DFT results

unpassivated Nb(110) surface, reaction SiH2Cl2 → SiH2Cl* + Cl* (dissociative adsorption), 1.23 nm² surface cell / r2SCAN+rVV10 (remark: other bonds change too) / change in zero-point energy from the separated reactants to the product -0.07 eV
amorphous Ta60Ti15N25, melt-quenched, atoms at rest / PBEsol + Kubo-Greenwood (remark: the same calculation in r2SCAN missed its lab check on glasses; a learned potential made the glass) / residual resistivity ρ_0 181 uOhm cm